DFT results

the gas-phase reaction InH(NMe2)2 → In(NMe2)2 + H by PBE0-D3(BJ) -> In-H bond length to the leaving ligand in the reactant 1.708 angstrom, Wiberg-Mayer bond order to the leaving group (total) 0.92, reciprocal of the compliance constant of the bond that breaks 198 N/m, q$_{Bader}$(leaving ligand) in the reactant -0.33 e, vertical electronic dissociation energy (unrelaxed fragments) 306 kJ mol⁻¹